Task: estimate the PBEsol+DMFT result for MnCa$_{2}$Br$_{6}$ [P$\bar{3}$1m].
Answer: long-time d-shell moment in the paramagnet (maximum over sites) 4.875 Bohr magnetons and highest instantaneous on-site magnetic moment of the d electrons 4.887 Bohr magnetons

Q: What does PBEsol+DMFT give for CrPd3Au2 [P2/m]?
A: The long-time d-shell moment in the paramagnet (maximum over sites) is 4.254 Bohr magnetons and the highest instantaneous on-site magnetic moment of the d electrons is 4.352 Bohr magnetons.

Task: estimate the PBEsol+DMFT result for vanadium on the gallium site in chalcopyrite copper gallium diselenide (1 in 8).
Answer: long-time d-shell moment in the paramagnet (maximum over sites) 2.196 Bohr magnetons and highest instantaneous on-site magnetic moment of the d electrons 2.494 Bohr magnetons

Q: What does PBEsol+DMFT give for neutral Si$_{\mathrm{Mn}}$ in VMnYSi$_{2}$ [I$\bar{4}$m2] (25-atom cell)?
A: The long-time d-shell moment in the paramagnet (maximum over sites) is 1.957 Bohr magnetons and the highest instantaneous on-site magnetic moment of the d electrons is 2.668 Bohr magnetons.

Q: What does PBEsol+DMFT give for Co$_{2}$Y$_{7}$Te$_{2}$ [Imm2]?
A: The long-time d-shell moment in the paramagnet (maximum over sites) is 0.160 Bohr magnetons, the highest instantaneous on-site magnetic moment of the d electrons is 1.453 Bohr magnetons and the effective mass enhancement is 1.099.

Task: estimate the PBEsol+DMFT result for V2TaMoS8 [Imm2].
Answer: long-time d-shell moment in the paramagnet (maximum over sites) 0.524 Bohr magnetons, highest instantaneous on-site magnetic moment of the d electrons 1.821 Bohr magnetons and effective mass enhancement 1.417

Q: What does PBEsol+DMFT give for PdBaN [P4$_{2}$/mmc]?
A: The long-time d-shell moment in the paramagnet (maximum over sites) is 0.068 Bohr magnetons and the highest instantaneous on-site magnetic moment of the d electrons is 0.782 Bohr magnetons.

Task: estimate the PBEsol+DMFT result for Al substituting for Mn (4-fold site) in CuMn5S8 [I-4m2] (1 in 10).
Answer: long-time d-shell moment in the paramagnet (maximum over sites) 3.886 Bohr magnetons and highest instantaneous on-site magnetic moment of the d electrons 4.012 Bohr magnetons

Q: What does PBEsol+DMFT give for Fe$_{2}$YLaCGe$_{2}$(0 1 0) [Cm] (4.0 Å film)?
A: The long-time d-shell moment in the paramagnet (maximum over sites) is 0.515 Bohr magnetons, the highest instantaneous on-site magnetic moment of the d electrons is 1.849 Bohr magnetons and the effective mass enhancement is 1.377.

Task: estimate the PBEsol+DMFT result for Sn$_{4}$AuCo$_{2}$(0001) [R$\bar{3}$m] (9.0 Å film).
Answer: long-time d-shell moment in the paramagnet (maximum over sites) 0.154 Bohr magnetons, highest instantaneous on-site magnetic moment of the d electrons 1.391 Bohr magnetons and effective mass enhancement 1.270

Q: What does PBEsol+DMFT give for neutral Vac$_{\mathrm{O}}$ (next to 1 Ni and 2 Te) in NiTe$_{2}$V$_{2}$O$_{10}$ [P$\bar{1}$] (30-atom cell)?
A: The long-time d-shell moment in the paramagnet (maximum over sites) is 1.796 Bohr magnetons and the highest instantaneous on-site magnetic moment of the d electrons is 1.862 Bohr magnetons.

Task: estimate the PBEsol+DMFT result for neutral Vac$_{\mathrm{S}}$ (next to 2 Sn and 1 V) in SnVS$_{4}$ [P2/c] (24-atom cell).
Answer: long-time d-shell moment in the paramagnet (maximum over sites) 1.737 Bohr magnetons and highest instantaneous on-site magnetic moment of the d electrons 2.266 Bohr magnetons

Q: What does PBEsol+DMFT give for NiCo$_{3}$(11$\bar{2}$0) [R$\bar{3}$m] (4.9 Å film)?
A: The long-time d-shell moment in the paramagnet (maximum over sites) is 1.411 Bohr magnetons, the highest instantaneous on-site magnetic moment of the d electrons is 1.808 Bohr magnetons and the effective mass enhancement is 3.315.

Task: estimate the PBEsol+DMFT result for Ru$_{2}$Ge$_{3}$ [P$\bar{4}$c2].
Answer: long-time d-shell moment in the paramagnet (maximum over sites) 0.047 Bohr magnetons and highest instantaneous on-site magnetic moment of the d electrons 1.458 Bohr magnetons

Q: What does PBEsol+DMFT give for a (0001) slab of CoRu$_{4}$ (about 11 Å thick ({111} on the underlying cubic axes))?
A: The long-time d-shell moment in the paramagnet (maximum over sites) is 0.524 Bohr magnetons, the highest instantaneous on-site magnetic moment of the d electrons is 1.610 Bohr magnetons and the effective mass enhancement is 1.415.

Q: What does PBEsol+DMFT give for Zn$_{\mathrm{Ga}}$ (12-fold site) in Ga$_{5}$RhLa [P4/mmm] (1 in 20)?
A: The long-time d-shell moment in the paramagnet (maximum over sites) is 0.055 Bohr magnetons and the highest instantaneous on-site magnetic moment of the d electrons is 1.167 Bohr magnetons.